Simulation summary

At the r2SCAN+D3(BJ) level, titanium nitride bromide in No. 166 shows a B_0 of 57 GPa.
At the WC level, SrTaNO2 in Pmc21 (+1% uniaxial strain along [010]) shows a hole effective mass (harmonic mean over directions) of 0.704 m₀.
According to PET-OMat-S (machine-learned potential), MnPt3Ni4 in No. 123 (remark: not the ground state) has a ΔH_f of -0.09 eV/atom.
According to PBEsol+D3(BJ), RbMgAs in No. 129 has a θ_D from elastic constants of 239.4 K.
According to r2SCAN, WRu4NiAl2 in No. 166 (+2.4% equibiaxial strain in (10-10)) has a lattice strain perpendicular to the (10-10) planes of -1.739 %.
At the PBEsol+U level, MnTcF6 in No. 225 (NM calculation) shows a cell volume per atom of 14.3 Å3/atom.
According to PBEsol+DMFT, HfNb3O8 in R-3m (+2% biaxial strain in the (0001) plane, other dimensions held) has a largest lasting magnetic moment of any d shell in the paramagnetic regime of 0.811 μB, a max. d-shell μ_inst of 1.522 μB and a quasiparticle mass renormalization of 2.445.
At the PBEsol level, Y2FeC2 in C2/m (+1.5% biaxial strain in the (001) plane) shows a cell volume per atom of 15.4 Å3/atom.
According to PET-OMat-S (machine-learned potential), CoNi4Cu3 in No. 10 (biaxially strained by +2% in the (001) plane, cell otherwise fixed) has an energy relative to the unstrained structure of 11.19 meV per atom and a direction-averaged in-plane stress σ_ip (positive for tension) of 7.630 GPa.
According to r2SCAN, Cs2NiTeO6 in P-3m1 has a B_0 of 39 GPa.
At the r2SCAN level, MgAg2MnO4 in No. 10 shows an electron effective mass m* of 0.77 m₀.
According to optPBE-vdW, Mg4Zr4NiPd7 in No. 8 (remark: doubtful: it includes the strain energy of another functional's geometry) has a ΔH_f of -0.62 eV/atom.
At the r2SCAN level, BSc3N4 in No. 44 shows a ΔH_f of -1.43 eV/atom.
At the PET-OMAD-S (machine-learned potential) level, TaSi5CGe5 in No. 156 shows a B_0 of 84 GPa.
According to PET-OMat-S (machine-learned potential), Zr6PdSe2 in No. 189 has a B_0 of 112 GPa.
According to r2SCAN, MoRh6Ga in No. 123 (+2.4% strain along [100], no Poisson relaxation) has a density of electronic states g(E) within roughly 0.2 eV on either side of the Fermi level of 0.635 states/eV per atom and a longitudinal stress in uniaxial tension (+) or compression (−) of 9.975 GPa.
According to r2SCAN+rVV10, Ge5Te6 in No. 166 (-1% equibiaxial strain in (0001)) has a cell volume per atom of 26.7 Å3/atom.
At the HLE17 level, NdPd2Sn2 in No. 139 (remark: doubtful: the run may have ended in a false, metastable or unconverged electronic or spin state) shows a density of electronic states g(E) within roughly 0.2 eV on either side of the Fermi level of 1.498 states/eV per atom, a spin polarization near E_F of 57.65 % and a maximum local spin moment of 3.423 μB.
At the MS1 level, wurtzite BeO in P63mc (-3.6% uniaxial strain along [1-100]) shows a computed bandgap of 8.54 eV. Measurements on unstrained BeO (P63mc) find a band gap of 10.6 eV.
At the r2SCAN level, Ba3SiO in No. 221 (same cell size and shape as Sr3SiO) shows a density of electronic states g(E) within roughly 0.2 eV on either side of the Fermi level of 0.140 states/eV per atom.
At the PBEsol level, Zr8Ru3Zn in P4/mmm (remark: without LO-TO splitting) shows a maximum zone-center phonon frequency (no LO-TO splitting) of 238 cm^-1.
According to LAK, Zr6CuBi2 in No. 189 (remark: doubtful: it includes the strain energy of another functional's geometry) has a ΔH_f of -0.26 eV/atom.
According to r2SCAN, HfTiNbN3 in No. 156 has a computed bandgap of 0.00 eV.
According to MVS, CuInSn2O6 in No. 146 (under uniaxial strain of -4.5% in the [0001] direction) has a density of electronic states g(E) within roughly 0.2 eV on either side of the Fermi level of 0.759 states/eV per atom.
According to r2SCAN, ordered Ba0.5Sr0.5Bi2O6 in No. 12 (+0.8% equibiaxial strain in (001)) has a unit cell dimension a of 12.56 angstrom, a b-axis lattice constant of 9.791 angstrom, a unit-cell parameter c of 5.571 angstrom, a crystal density of 6.816 g/cm3, an average nearest-neighbor distance of 2.173 angstrom and a shortest Bi–neighbor distance in the first coordination shell of 2.108 angstrom.
According to r2SCAN, Sr4N2FI in R-3m has an electron effective mass m* of 0.35 m₀.
At the r2SCAN level, ordered K0.4Na0.6Br in No. 12 shows a cell volume per atom of 30.7 Å3/atom.
At the AM05 level, Ag5Cu in P4/mmm shows a lowest optical-branch frequency at the BZ center (negative for an imaginary mode) of 68.46 cm^-1.
According to PBEsol, BaPbO2 in P4/mmm has a cell volume per atom of 19.0 Å3/atom.
According to MS2, Sn3GeSi10 in R3m has a computed bandgap of 0.41 eV.
According to PBEsol, ordered Mg0.5Zn0.5PbS2 in No. 82 (2 GPa) has a cell volume per atom of 22.1 Å3/atom.
At the HSE06 level, AlBNP in No. 12 (10 GPa) shows a computed bandgap of 2.00 eV.